Calculated properties

1. AuCu3-type LaBi3: r²SCAN+rVV10 formation energy -0.64 eV per atom
2. Co5 Sc4 Ta1 (P4/mmm): r2SCAN net magnetic moment 0.00 μB per atom